Computed values

Formula	Space group	System	Theory	Remark	Result
C3H5N9	No. 2	under biaxial strain of +3% in the (001) plane, other dimensions fixed	rVV10	-	electron band mass 2.74 m₀
Cs2 I6 Rb1 Tl3	No. 12	-3.6% (001) biaxial strain	HSE06	-	V/N 49.2 A^3/atom
B1 Ca1 Pb2 Ru2	No. 123	-	PET-OMAD-S (machine-learned potential)	-	E_form -0.07 eV/atom
Br5 Lu2	No. 11	+1.5% strain applied along the [010] axis	HSE06+D3(BJ)	-	calculated band gap Eg 0.00 eV
h-BN	P63/mmc	-1.2% uniaxial strain along [1-100]	GFN1-xTB (tight binding)	doubtful	direction-averaged hole mass mh (harmonic mean) 1.240 m₀
Al1 As1 Ni1 Se1	No. 160	lattice fixed to that of ZnAlAsSe	HISS	doubtful	net magnetic moment μ 0.40 μB per atom
Au1 Ga3 Ge2 Sc3	No. 189	-	r2SCAN+rVV10	-	mean density of states in a window of roughly ±0.2 eV centred on EF 0.505 states/eV per atom
Ga2 In2 P7 Sc3	No. 107	-	r²SCAN	-	E_form -0.67 eV/atom
Al1 Sc2 Zn1	No. 123	-	PBEsol	-	mean density of states in a window of roughly ±0.2 eV centred on EF 0.642 states/eV per atom; ⟨vF⟩ 3.236 10⁵ m/s; Voigt–Reuss–Hill shear modulus 48.56 GPa; E_VRH 121.9 GPa; Poisson's ratio (Hill) 0.255; vL (polycrystal) 5.992 km/s
Co1 Pt3	No. 221	-	PBEsol+DMFT	-	largest local d moment surviving at long times in the paramagnet 1.661 Bohr magnetons; max. d-shell μ_inst 1.935 Bohr magnetons; mass enhancement m*/m 3.457
CdHgSeTe	Pmm2	+1% biaxial strain in the (010) plane	PET-MAD-S 1.6+D3(BJ) (machine-learned potential)	-	V/N 32.0 A^3/atom
V3Mo3Si2	R32	-	vdW-DF3-opt1	-	mean density of states in a window of roughly ±0.2 eV centred on EF 0.421 states/eV per atom
Na2Se5	C2/m	-	PET-MAD-S 1.6 (machine-learned potential)	-	minimum optical phonon frequency ω_min at the Γ point (imaginary modes negative) -32.86 1/cm
Fe2Si (diiron silicide)	No. 164	-0.8% strain applied along the [0001] axis	PBEsol+DMFT	-	calculated band gap Eg 0.00 eV
Ga4 N3 Sb1	No. 186	-	HSE06	-	calculated lowest direct band-gap energy E_dir 0.233 eV
La3 N3 P2 Zn2	No. 139	-	MACE-MPA-0 (machine-learned potential)	-	compression modulus 91 GPa